| Formula | Space group | Case | Theory | Result | lab value |
|---|---|---|---|---|---|
| Ag<sub>2</sub>PdSn | Pmmn | constrained to the Ag<sub>2</sub>NiSn lattice | DFT-PBEsol | DOS near E<sub>F</sub> (about ±0.2 eV) 0.328 states/eV per atom | - |
| Sc | Fm-3m | - | DFT-PBEsol | DOS near E<sub>F</sub> (about ±0.2 eV) 1.840 states/eV per atom; average electron speed at the Fermi level 2.679 10⁵ m/s; Voigt–Reuss–Hill shear modulus 25.09 GPa; E<sub>Hill</sub> 65.19 GPa; C<sub>11</sub> 74.17 GPa; C<sub>12</sub> 44.04 GPa | Sc (P63/mmc): shear modulus = 28.8 GPa (296 K, low reliability); Sc (α, P63/mmc): Young's modulus = 74.4 GPa (300 K) |
| TaNi2 | I4/mmm | +2.25% biaxial strain in the (100) plane, other dimensions held | PW91 | DOS near E<sub>F</sub> (about ±0.2 eV) 0.469 states/eV per atom; average electron speed at the Fermi level 3.978 10⁵ m/s | - |
| V<sub>3</sub>B<sub>4</sub> | Immm | biaxial ε<sub>∥</sub> = -1%, (010) plane | DFT (LDA) | DOS near E<sub>F</sub> (about ±0.2 eV) 0.412 states/eV per atom | - |
| tetragonal RuHfSr2O6 | I4/m, no. 87 | - | r2SCAN+rVV10 | DOS near E<sub>F</sub> (about ±0.2 eV) 0.286 states/eV per atom; degree of spin polarisation around E<sub>F</sub> -100 %; largest on-site spin moment 1.479 μ_B | - |
| VPtSe4 | No. 10 | on the lattice of VPtS4 | PBE+D3(BJ) | DOS near E<sub>F</sub> (about ±0.2 eV) 0.514 states/eV per atom; degree of spin polarisation around E<sub>F</sub> 53.83 %; largest on-site spin moment 1.251 μ_B | - |
| HfZr2Ti2N5 | R3m | - | DFT-PBEsol | DOS near E<sub>F</sub> (about ±0.2 eV) 0.369 states/eV per atom | - |
| ZrWSi<sub>2</sub> | Pmmm | pressurized to 3 GPa | DFT (LDA) | DOS near E<sub>F</sub> (about ±0.2 eV) 0.545 states/eV per atom; average electron speed at the Fermi level 5.530 10⁵ m/s | - |
| BaSrNb2O6 | Fm-3m | - | WC | DOS near E<sub>F</sub> (about ±0.2 eV) 0.247 states/eV per atom | - |
| ordered TaSi<sub>0.5</sub>Ge<sub>1.5</sub> | Amm2 | - | PBE+SOC | DOS near E<sub>F</sub> (about ±0.2 eV) 0.281 states/eV per atom | - |
| Sr<sub>2</sub>TiNbO<sub>6</sub> | P4/mmm | - | rSCAN | DOS near E<sub>F</sub> (about ±0.2 eV) 0.203 states/eV per atom | - |
| BaSrHfNbO<sub>6</sub> | F-43m | - | SCAN | DOS near E<sub>F</sub> (about ±0.2 eV) 0.223 states/eV per atom | - |
| fcc platinum | - | - | revTPSS | DOS near E<sub>F</sub> (about ±0.2 eV) 1.755 states/eV per atom; average electron speed at the Fermi level 4.356 10⁵ m/s | - |
| NiCo<sub>2</sub>SiGe | P-6m2 | biaxial ε<sub>∥</sub> = +1.5%, (0001) plane | DFT-PBE | DOS near E<sub>F</sub> (about ±0.2 eV) 0.977 states/eV per atom; E<sub>strain</sub> 6.906 meV atom⁻¹; mean in-plane stress (negative in compression) 5.667 GPa | - |
| TaWS2Se2 | - | sheet, +0.8% uniaxial strain in its plane, at right angles to a shortest lattice vector | DFT-PBE | DOS near E<sub>F</sub> (about ±0.2 eV) 0.438 states/eV per atom; E<sub>strain</sub> 0.644 meV atom⁻¹; uniaxial stress as force per unit width (positive for tension) 0.890 N/m | - |
| TaNb<sub>2</sub>CN<sub>2</sub> | P-6m2 | - | DFT-r2SCAN | DOS near E<sub>F</sub> (about ±0.2 eV) 0.391 states/eV per atom | - |